crystal; symmetry; method; result
Cr5Ga11Al2; Amm2, No. 38; DFT (PBE); "a-axis lattice constant 3.761 Å; lattice constant b 3.763 Å; lattice constant c 37.66 Å"
CuRhAl; Pmmm; DFT (PBE); "electronic density of states near the Fermi level (within about 0.2 eV) 0.383 states/eV per atom; average Fermi velocity 7.061 10⁵ m/s; Voigt–Reuss–Hill shear modulus 47.09 GPa; VRH-averaged elastic modulus E 125.5 GPa; isotropic Poisson ratio (VRH) 0.333; longitudinal wave speed cL in a polycrystal 5.367 km s⁻¹"